amorphous HfO$_{2}$ surface at a coverage of 6.7 OH per nm², C atom (bonded to 2 H, O and C; one of 4 alike) of intact adsorbed Si(OEt)4, coverage 0.84 × 10¹⁴ cm⁻² / r2SCAN on r2SCAN+rVV10 geometries (remark: one small patch, and a learned potential made the glass; a bond of the surface opens) / Bader charge of C (ground state): 0.46 e / Bader charge of C (with the core hole, counting its charge): -0.62 e / adsorbate's gain of Bader electrons with the core hole (which overstates the charge transfer): 0.13 / range of the initial-state C 1s shifts over the like atoms (highest less lowest): 0.36 eV
bare Si(100) p(2×2) surface with tilted dimers, C atom (bonded to H and 2 C, and to Si of the surface; one of 2 alike) of intact adsorbed thiophene, coverage 0.85 × 10¹⁴ cm⁻² / r2SCAN on r2SCAN+rVV10 geometries / Bader charge of C (ground state): -0.51 e / Bader charge of C (with the core hole, counting its charge): -1.20 e / adsorbate's gain of Bader electrons with the core hole (which overstates the charge transfer): 0.50
dried amorphous SiO2, with strained, exposed Si and 1.4 free OH per nm², C atom (in C8H11O2Si; bonded to 2 C and Si) of reacted SiPh(OMe)3 (split into C8H11O2Si (on O) and CH3O (on Si)), coverage 0.69 per nm² / r2SCAN on r2SCAN+rVV10 geometries (remark: one small patch, and a learned potential made the glass; the surface is metastable, as it has a lower form; other products may be lower) / Bader charge of C (ground state): -0.58 e / Bader charge of C (with the core hole, counting its charge): -1.48 e / adsorbate's gain of Bader electrons with the core hole (which overstates the charge transfer): 0.07
Ru(0001)-(2×2) with 0.25 ML of O in hcp sites, C atom (in C14H17Ru; bonded to 2 H and 2 C; one of 2 alike) of the adsorbed product of the step Ru(EtCp)2 → C14H17Ru* + H* (Ru(EtCp)2 dissociates at a C-H bond of an ethyl's CH3), coverage 0.99 × 10¹⁴ cm⁻² / r2SCAN on r2SCAN+rVV10 geometries (remark: the product may have lower forms) / Bader charge of C (ground state): 0.02 e / Bader charge of C (with the core hole, counting its charge): -1.08 e / adsorbate's gain of Bader electrons with the core hole (which overstates the charge transfer): 0.41 / range of the initial-state C 1s shifts over the like atoms (highest less lowest): 0.24 eV
O-terminated TiN(111) (1 ML of O on the sites of the next N layer, with H on one third of the O atoms), C atom (in C5H14AlO; bonded to 3 H and Al; one of 2 alike) of reacted AlMe2(OiPr) (turned into C5H14AlO (with H from the slab, on O)), coverage 1.08 × 10¹⁴ cm⁻² / r2SCAN on r2SCAN+rVV10 geometries (remark: an idealized termination; other products may be lower) / Bader charge of C (ground state): -0.73 e / range of the initial-state C 1s shifts over the like atoms (highest less lowest): 0.07 eV
Si$_{0.5}$Ge$_{0.5}$(100)-(2×1) slab whose dimer atoms each carry one H, C atom (in C2H5; bonded to 2 H and C, and to Si of the surface) of reacted AlEt3 (split into C4H10Al (on Ge) and C2H5 (on Si)), coverage 0.82 × 10¹⁴ cm⁻² / r2SCAN on r2SCAN+rVV10 geometries (remark: one random arrangement of the alloy; other products may be lower) / Bader charge of C (ground state): -0.72 e / Bader charge of C (with the core hole, counting its charge): -1.41 e / adsorbate's gain of Bader electrons with the core hole (which overstates the charge transfer): 0.29
gaseous triethoxyborane (B(OEt)3), C atom (bonded to 3 H and C; one of 3 alike), single molecule in vacuum / r2SCAN on r2SCAN+rVV10 geometries / Bader charge of C (ground state): 0.11 e / Bader charge of C (with the core hole, counting its charge): -1.07 e
Ir(111)-(2×2)-O (θ = 1/4, fcc sites), C atom (bonded to H and 2 C; C-C 1.36 to 1.47 Å; one of 2 alike) of intact adsorbed MgCp2, coverage 0.98 × 10¹⁴ cm⁻² / r2SCAN on r2SCAN+rVV10 geometries (remark: partly dissociated, with a bond stretched by over 18%) / Bader charge of C (ground state): -0.07 e / Bader charge of C (with the core hole, counting its charge): -1.21 e / adsorbate's gain of Bader electrons with the core hole (which overstates the charge transfer): 0.68 / range of the initial-state C 1s shifts over the like atoms (highest less lowest): 0.05 eV
bare TiSi$_{2}$ (001) substrate (C54 phase), C atom (bonded to 2 H, C and Al; one of 2 alike) of intact adsorbed AlEt3, coverage 0.64 × 10¹⁴ cm⁻² / r2SCAN on r2SCAN+rVV10 geometries (remark: the thin slab distorts; the surface is metastable, as it has a lower form) / Bader charge of C (ground state): -0.61 e / Bader charge of C (with the core hole, counting its charge): -1.29 e / adsorbate's gain of Bader electrons with the core hole (which overstates the charge transfer): 0.38 / range of the initial-state C 1s shifts over the like atoms (highest less lowest): 0.15 eV
AlN(0001) with a 3:4 ratio of adsorbed F to top-layer Al, C atom (in C2H6Al; bonded to 3 H and Al) of reacted AlMe2Cl (split into C2H6Al (on Al and F) and Cl (on Al)), coverage 1.00 × 10¹⁴ cm⁻² / r2SCAN on r2SCAN+rVV10 geometries (remark: the slab has an unscreened polarization field; other products may be lower) / Bader charge of C (ground state): -0.82 e / Bader charge of C (with the core hole, counting its charge): -1.42 e / adsorbate's gain of Bader electrons with the core hole (which overstates the charge transfer): 0.11
clean β-Si$_{3}$N$_{4}$(0001) slab, C atom (bonded to 3 H and N; 1.9 Å above the adsorbate-free surface's top heavy atom) of intact adsorbed SiMe3(NMe2), coverage 0.67 × 10¹⁴ cm⁻² / r2SCAN on r2SCAN+rVV10 geometries (remark: the surface is metastable, as it has a lower form; at best metastable, as a reacted form is lower) / Bader charge of C (ground state): 0.18 e / Bader charge of C (with the core hole, counting its charge): -0.86 e / adsorbate's gain of Bader electrons with the core hole (which overstates the charge transfer): 0.15
4H-SiC, P–vacancy complex (P$_{Si}$–v$_{C}$), 4H polytype, charge -1, on the C site with 4 Si at 1.89 Å and the Si site with 4 C at 1.89 to 1.90 Å, atom: C with 1 P at 1.88 Å and 3 Si at 1.89 to 1.91 Å, 1.9 Å from the defect / r2SCAN (remark: the vacancy's electrons may be shared out unevenly) / Bader charge of C (ground state): -2.42 e / change in the Bader charge of C (from the perfect crystal): 0.31 e
pristine Mo(110), C atom (bonded to H and 2 N, and to 2 Mo of the surface) of intact adsorbed 1,2,4-triazole, coverage 0.89 × 10¹⁴ cm⁻² / r2SCAN on r2SCAN+rVV10 geometries / Bader charge of C (ground state): 0.33 e / Bader charge of C (with the core hole, counting its charge): -0.54 e / adsorbate's gain of Bader electrons with the core hole (which overstates the charge transfer): 0.76
gaseous diethylselenium (SeEt2), C atom (bonded to 3 H and C; one of 2 alike), isolated molecule / r2SCAN on r2SCAN+rVV10 geometries / Bader charge of C (ground state): 0.06 e / Bader charge of C (with the core hole, counting its charge): -1.13 e
hydroxylated α-Al$_{2}$O$_{3}$(0001) surface with 15.3 bridging OH groups per nm², C atom (in C2F3O2; bonded to 2 O and C) of the adsorbed product of the step OH* + CF3COOH → O2CCF3* + H2O, coverage 0.73 × 10¹⁴ cm⁻² / r2SCAN on r2SCAN+rVV10 geometries (remark: the product may have lower forms; less sure, as electrons probably drifted into a level that the hole pulls down) / Bader charge of C (with the core hole, counting its charge): 0.59 e / adsorbate's gain of Bader electrons with the core hole (which overstates the charge transfer): 0.26
bare monoclinic ZrO2(-111), C atom (bonded to 3 H and Si; one of 6 alike) of intact adsorbed SiMe3(NHSiMe3), coverage 0.75 per nm² / r2SCAN on r2SCAN+rVV10 geometries (remark: at best metastable, as a reacted form is lower) / Bader charge of C (ground state): -0.77 e / Bader charge of C (with the core hole, counting its charge): -1.38 e / adsorbate's gain of Bader electrons with the core hole (which overstates the charge transfer): 0.11 / range of the initial-state C 1s shifts over the like atoms (highest less lowest): 0.62 eV
pristine Cu(111), C atom (bonded to 3 H and S) of intact adsorbed MeSH, coverage 1.14 × 10¹⁴ cm⁻² / r2SCAN on r2SCAN+rVV10 geometries / Bader charge of C (ground state): -0.16 e / Bader charge of C (with the core hole, counting its charge): -1.13 e / adsorbate's gain of Bader electrons with the core hole (which overstates the charge transfer): 0.57
pristine RuAl (110) facet, C atom (in C4H4S; bonded to H and C, and to Al and 2 Ru of the surface) of reacted thiophene (rearranged), coverage 1.00 × 10¹⁴ cm⁻² / r2SCAN on r2SCAN+rVV10 geometries (remark: other products may be lower) / Bader charge of C (ground state): -0.66 e / Bader charge of C (with the core hole, counting its charge): -1.20 e / adsorbate's gain of Bader electrons with the core hole (which overstates the charge transfer): 0.98